Simulation summary

Formula, Case, Functional, Remark, Quadrupole coupling C_Q of ⁶⁷Zn [MHz]
"a-InGaZnO4 (low density, 5.53 g/cc)", "Zn atom (bonded to 4 O; to 5 O without the defect; 2.38 Å from the defect) at an O vacancy holding one H (charge -1; as H on metal; the missing O was bonded to 1 In, 1 Ga and 2 Zn; nearest metals Zn at 1.9 Å, Ga at 1.9 Å, In at 2.3 Å, Zn at 2.4 Å and Ga at 3.5 Å)", HSE06 on r2SCAN geometries, "such values missed their lab check; a learned potential made the glass; it may ionize in a larger cell; metals trap two of the electrons, and in HSE06 such forms are almost never as stable as charge +1", -16.1